With HSE06 on r2SCAN geometries, we obtain for a Ga atom (neighbours O at 1.88, 1.89, 1.90 and 2.04 Å; nearest metal Zn at 3.01 Å; 1.94 Å from the defect) at an O vacancy (charge +1; the missing O was bonded to 1 In, 2 Ga and 1 Zn; nearest metals Ga at 1.8 Å, Ga at 1.9 Å, In at 2.7 Å, Zn at 2.9 Å and Zn at 3.7 Å) in a-InGaZnO4 (low density, 5.24 g/cc) (remark: a learned potential made the glass; this form is never the stable one in HSE06) a s-projected atomic spin population (PAW sphere) of 0.011 electrons, a p spin population ρ_p inside the atom's PAW sphere of 0.022 electrons and an atomic d spin population ρ_d within the PAW radius of 0.010 electrons.